Formula	Symmetry	Case	Theory	Remark	Result
C1 Hf2 N1	P2/m	-	optB86b-vdW	-	density of states N(E) averaged over approximately EF ± 0.4 eV 0.226 states/eV per atom
Fe1 W1	Cmmm	(001)-plane biaxial strain: -1.2%	WC	-	density of states N(E) averaged over approximately EF ± 0.4 eV 0.806 states/eV per atom; maximum local spin moment 1.889 Bohr magnetons
rhombohedral B13N2	-	4 GPa	r2SCAN+rVV10	-	density of states N(E) averaged over approximately EF ± 0.4 eV 0.177 states/eV per atom
Ga3N2As	P3m1	-	LDA	doubtful	density of states N(E) averaged over approximately EF ± 0.4 eV 0.128 states/eV per atom
N7 Nb1 Ti4 Zr2	R-3m	+1.5% equibiaxial strain in (0001), other strain components zero	r2SCAN+rVV10	-	density of states N(E) averaged over approximately EF ± 0.4 eV 0.402 states/eV per atom; elastic strain energy 8.858 meV atom⁻¹; mean biaxial stress (tension positive) 9.210 GPa
F3 Pd4 S5	Imm2	-	r2SCAN	-	density of states N(E) averaged over approximately EF ± 0.4 eV 0.479 states/eV per atom
C5 Ge3 Si6 Sn2	P3m1	under +4.5% shear between [1-100] and [0001]	rev-vdW-DF2	-	density of states N(E) averaged over approximately EF ± 0.4 eV 0.169 states/eV per atom; elastic strain energy 0.455 meV atom⁻¹; shear stress 0.103 GPa
Ge1 Ni1 Pt6	P4/mmm	-	PBEsol	-	density of states N(E) averaged over approximately EF ± 0.4 eV 1.177 states/eV per atom
As2 Ga3 In3 N4	P3m1	uniaxial [0001] strain of +0.75%	PBEsol	-	density of states N(E) averaged over approximately EF ± 0.4 eV 0.172 states/eV per atom; elastic strain energy 0.459 meV atom⁻¹; uniaxial stress (tension positive) 1.153 GPa
Hf3 Se8 Ta2 Te2	P3m1	2 GPa	PBE	-	density of states N(E) averaged over approximately EF ± 0.4 eV 0.370 states/eV per atom
ordered VS0.25Se1.75	P3m1	using the Nb4SSe7 cell parameters	PBE+D3(BJ)	-	density of states N(E) averaged over approximately EF ± 0.4 eV 0.466 states/eV per atom; spin polarisation of the electronic states near the Fermi level -21.76 %; maximum local spin moment 0.939 Bohr magnetons
Al8 C3 Ge3	C2/m	-	r2SCAN	-	density of states N(E) averaged over approximately EF ± 0.4 eV 0.194 states/eV per atom